Calculated properties

## ζ-Nb₂O₅, Au interstitial
DFT-HSE06 results
remark: a lower state may be missing; spin-orbit coupling matters here, and is left out; less sure for a partly filled d or f shell; an unsure finite-size correction; the host's gap is unsure; this method missed its lab check
(5+/3+) defect level above the top of the valence band: 1.32 eV
(5+/3+) defect level below the bottom of the conduction band: 2.76 eV

## α-quartz SiO₂ (P3₂21), defect pair of a substitutional B impurity at the Si site and a K interstitial, minimum-energy configuration at every charge state
DD-r2SCAN results
remark: not checked against measurements
(+/0) defect level above the top of the valence band: 3.22 eV

## adsorbed Ni atom on an isolated single layer of 2D arsenic in the buckled honeycomb phase
rev-vdW-DF2 results
remark: depends on the cell's size; such values missed their lab check
(+/0) defect level above the top of the valence band: -0.15 eV
(+/0) defect level below the bottom of the conduction band: 1.72 eV
vacuum-referenced (+1/0) charge transition level: -5.64 eV

## 4H-SiC, defect pair of a substitutional P impurity at the Si site and a C vacancy defect, hk configuration, Si(h) and C(k) sites, total magnetic moment 1 μ_B for q = 0 and 0 μ_B for q = -1
DFT-r2SCAN results
remark: this method missed its lab check
(0/-) defect level above the top of the valence band: 2.02 eV
(0/-) defect level below the bottom of the conduction band: 0.59 eV

## cubic Sc₂O₃ (Ia3̄), Ni interstitial
DFT-HSE06 results
remark: a lower state may be missing; less sure for a partly filled d or f shell; a charge may not be stable; the carriers may be the host's own; the host's gap may be too narrow; this method missed its lab check
(4+/3+) defect level above the top of the valence band: 0.23 eV
(4+/3+) defect level below the bottom of the conduction band: 5.49 eV

## C (Fd3̄m), Nb at a substitutional site, net spin moment: 0 μB for charge +1, 1 μB for charge 0
HISS results
remark: this method missed its lab check
(+/0) defect level above the top of the valence band: 2.77 eV
(+/0) defect level below the bottom of the conduction band: 3.25 eV

## Si₂CN₄ (Aea2), substitutional Er impurity at the C site
DD-RSH-CAM results
remark: the carriers may be the host's own; this method missed its lab check; 4f levels left out
(0/-) defect level above the top of the valence band: 3.74 eV
(0/-) defect level below the bottom of the conduction band: 3.71 eV

## Ge4Se3S (P-1), N on S's site, an ordered alloy
r2SCAN+rVV10 with HSE06 band edges + a polaron self-interaction correction results
remark: may be too deep; this method missed its lab check
(0/-) defect level above the top of the valence band: 0.17 eV
(0/-) defect level below the bottom of the conduction band: 1.28 eV